DFT results

a Si dangling bond (backed by three C) with Sb in place of the Si near the interface of SiO2 on the polar faces of 4H-SiC (0.8 Å into the 4H-SiC from interface 1, the Si face, (0001), of 4H-SiC against SiO2) was studied in hybrid DFT (HSE06) (remark: one site in one model; not checked against measurements), where its passivation reaction energy (negative if exothermic) exchanging atoms with rhombohedral Sb and Si (Fermi level at mid-gap of 4H-SiC) equals 1.08 eV. Within hybrid DFT (HSE06), a Si dangling bond (backed by two O and one Si) with Sb in place of the Si near the interface of SiO2 on Si(110) (within non-crystalline SiO2, 1.4 Å from interface no. 1) (remark: one site in one model; not checked against measurements) is found to have a passivation reaction energy (negative if exothermic) exchanging atoms with rhombohedral Sb and Si (Fermi level at mid-gap of Si) of 1.20 eV. Within DFT (r2SCAN), a Si dangling-bond center (•Si≡N3) with its Si replaced by Sb near the interface between SiO2 and the underlying Si3N4 (within non-crystalline Si3N4, 2.0 Å from interface no. 1) (remark: one site in one model; not checked against measurements) is found to have a passivation reaction energy (negative if exothermic) exchanging atoms with rhombohedral Sb and Si (Fermi level at mid-gap of amorphous Si3N4) of 1.03 eV.